Within HSE06 with spin–orbit coupling, p-type conduction in calcium platinum oxide Ca2Pt3O8 (R-3m, #166) is found to have a Seebeck coefficient at 600 K (doping 1e+18 per cm³) of 732 μV/K, a Seebeck coefficient at 600 K (doping 1e+19 per cm³) of 534 μV/K, a Seebeck coefficient at 600 K (doping 1e+20 per cm³) of 337 μV/K and a Seebeck coefficient at 600 K (doping 1e+21 per cm³) of 149 μV/K.
the cesium potassium gallium antimonide Cs6K3GaSb4 (P63/mmc, #194) was studied in r2SCAN+rVV10, where its rms displacement at 298 K (Cs, c) equals 0.181 Å, its rms displacement at 298 K (Cs, perpendicular to c) equals 0.171 Å, its rms displacement at 298 K (K, c) equals 0.164 Å, its rms displacement at 298 K (K, perpendicular to c) equals 0.174 Å, its rms displacement at 298 K (Ga, c) equals 0.131 Å and its rms displacement at 298 K (Ga, perpendicular to c) equals 0.132 Å.